| Compound | System | Method | Remark | Result |
|---|---|---|---|---|
| (101)-oriented α-cristobalite SiO₂ with a single-silanol surface concentration of 4.9 × 10¹⁴ cm⁻² | N atom (in C2H8NSi; bonded to H, C and Si; accepting an H bond from O, donating an H bond to O) of the adsorbed product of the step O-SiH2(NEt2)* → O-SiH2(NHEt)* + CH2=CH2 (earlier: SiH2(NEt2)2 binds at O-H and loses NEt2 as HNEt2), surface coverage 0.61 nm⁻² | r2SCAN ΔSCF on r2SCAN+rVV10 geometries | not checked against measurements; the product may have lower forms | core-level N 1s binding-energy shift (relative to N bonded to 2 C and Si in gaseous SiH2(NEt2)2) 0.84 eV; initial-state part of the N 1s shift (relative to N bonded to 2 C and Si in gaseous SiH2(NEt2)2) 1.13 eV; final-state (screening) part of the N 1s shift (relative to N bonded to 2 C and Si in gaseous SiH2(NEt2)2) -0.29 eV |
| β-Si3N4(0001) with 6.0 OH and 6.0 NH per nm² | N atom (in C6H18HfN3; bonded to 2 C and Hf; one of 3 alike) of the adsorbed product of the step O-H* + Hf(NMe2)4 → O-Hf(NMe2)3* + HNMe2, coverage 0.67 per nm² | PBEsol ΔSCF on r2SCAN+rVV10 geometries | not checked against measurements; the surface is metastable, as it has a lower form; the product may have lower forms | N 1s ΔBE (ref.: N bound to 2 C and 1 Hf in gaseous Hf[N(CH3)2]4) 0.31 eV |
| bare Ru(0001) slab | N atom (in H3N2; bonded to 2 H and N, and to Ru of the surface) of the adsorbed product of the step N2H4 → NHNH2* + H* (N2H4 dissociates at a bond to H), surface coverage 0.99 nm⁻² | RPBE ΔSCF on r2SCAN+rVV10 geometries | not checked against measurements; the product may have lower forms | work-function-corrected N 1s BE shift (adsorbate-free surface Φ added) relative to N bonded to 2 H and N in gas-phase N₂H₄ -0.59 eV |
| am-HfO₂ with a surface F concentration of 6.7 at./nm² | N atom (bonded to 2 C and Si, and to Hf of the surface) of intact adsorbed SiMe3(NMe2), surface coverage 0.84 nm⁻² | HSE06 ΔSCF on r2SCAN+rVV10 geometries | not checked against measurements; one small patch, and a learned potential made the glass; the surface is metastable, as it has a lower form | ΔBE(N 1s) vs. N bonded to 2 C and 1 Si in Me3SiNMe2(g) 1.20 eV |